First-principles data

Ga3AlN2P2 in Cm, -2.4% uniaxial strain along [010], other dimensions held by r²SCAN -> mean distance to the nearest neighbour 2.046 Å, shortest distance from P to its first shell of neighbours 2.231 Å, longest distance from P to its first shell of neighbours 2.330 Å
NaNbSe2 in P63/mmc, -1.2% biaxial strain in the (0001) plane by PBEsol (remark: doubtful) -> hole mass (harmonic mean over directions) 0.805 m_e
La2Ag4MgCd in P4/mmm by WC+SOC -> density of states within about 0.2 eV of the Fermi level 0.957 states/eV per atom
Bi2Te3 (bismuth telluride), 2D sheet by PBE+D3(BJ) -> calculated smallest direct gap 1.339 eV
InGaN2 in P3m1, +3% biaxial strain in the (11-20) plane, other dimensions held by PBEsol -> mean distance to the nearest neighbour 2.055 Å, shortest distance from N to its first shell of neighbours 1.968 Å, longest distance from N to its first shell of neighbours 2.232 Å
trigonal Zn3Pb3STe5 in P3m1 by PBEsol+D3(BJ) -> mean electron effective mass 0.47 electron masses
ScRu3Fe3P4 in P-6m2 by PBE -> formation energy -0.69 eV per atom
monoclinic RhRu2 in C2/c by TPSS -> density of states within about 0.2 eV of the Fermi level 0.842 states/eV per atom